Simulation summary

## LiCu2VSe4 (lithium copper vanadium selenide) in P-42m, #111
GGA-PBEsol results
average volume per atom: 23.0 Å3/atom

## GaNbO4 in I-4m2
GGA-PBEsol results
lowest Γ-point phonon frequency excluding acoustic modes (imaginary reported as negative): 128.8 1/cm
mean electronic dielectric constant ε∞: 5.431
directionally averaged long-wavelength refractive index: 2.330
birefringence n∥ − n⊥ relative to the optic axis: -0.021

## β-MnNi, under uniaxial strain of -0.8% in the [110] direction
HSE results
near-Fermi-level density of states (DOS, window half-width ≈ 0.2 eV): 0.133 states/eV per atom
spin polarisation in the vicinity of the Fermi level: 100 %
largest single-site spin moment (m_max): 4.068 Bohr magnetons
E(ε) − E(0): 0.323 meV per atom
tension-positive uniaxial stress: -1.416 GPa

## Na2ZnSnTe4 (sodium zinc tin telluride) in I-4, #82
AM05+U results
electron effective mass: 0.24 mₑ